Calculated properties

Q: What does r2SCAN+rVV10 give for Sr-doped antipolar orthorhombic Pbca HfO2 with 3.12% Sr on the cation sites and 1.56% charge-compensating O vacancies on the O sites (clamped to the polar phase's (001) plane at -2% biaxial strain, in its own lowest orientation, one quasi-random Hf31SrO63 cell)?
A: The mean Bader charge on Sr atoms is 1.60 e, the mean Bader charge on Hf atoms is 2.72 e and the mean Bader charge on O atoms is -1.37 e.